Simulation summary

Calculations on Sc2GaAlO6 (P-6m2, No. 187) with DFT-PBEsol yield a frequency of the lowest Γ-point optical mode (negative values denote imaginary frequencies) of 123.3 cm⁻¹.